Computed values

| formula | symmetry | system | theory | D(E) averaged from about 0.4 eV below to about 0.4 eV above EF [states/eV per atom] |
|---|---|---|---|---|
| ordered Hf₀.₅Zr₀.₅ | P6̄m2 | neutral point defect V_Hf, 36 atoms/cell | GGA-PBE | 0.972 |